Simulation summary

| Crystal | Symmetry | Theory | Remark | Result |
|---|---|---|---|---|
| NbAu2 | No. 191 | RPBE | not checked against measurements; the lattice has imaginary phonons at 295 K in one or more functionals | squared Drude plasma energy (along a) 7.92 eV²; squared Drude plasma energy (along c) 41.2 eV² |
| CsCl-type LuPd | No. 221 | r²SCAN | not checked against measurements | squared Drude plasma energy 51.1 eV² |
| L12 Cu3Au | No. 221 | RPBE | not checked against measurements | squared Drude plasma energy 53.7 eV² |
| MAX-phase Ti2AlN | - | r²SCAN | not checked against measurements | squared Drude plasma energy (along a) 17.3 eV²; squared Drude plasma energy (along c) 11.8 eV² |
| gamma-TiCu | - | GGA-PBEsol | not checked against measurements | squared Drude plasma energy (along a) 21.6 eV²; squared Drude plasma energy (along c) 15.9 eV² |
| rock-salt NbC | Fm-3m | r2SCAN with spin–orbit coupling | not checked against measurements | squared Drude plasma energy 58.7 eV² |
| AuGa2 | Fm-3m | GGA-PBEsol | not checked against measurements | squared Drude plasma energy 58.2 eV² |
| half-Heusler MgNiBi | No. 216 | r2SCAN with spin–orbit coupling | not checked against measurements | squared Drude plasma energy 25.7 eV² |